{"compound": "CuAu2Ag6Sn3", "space_group": "C2/m", "method": "PBEsol", "mean interatomic distance between gold and its 12 nearest neighbouring atoms [angstrom]": 2.946, "mean interatomic distance between copper and its 12 nearest neighbouring atoms [angstrom]": 2.905}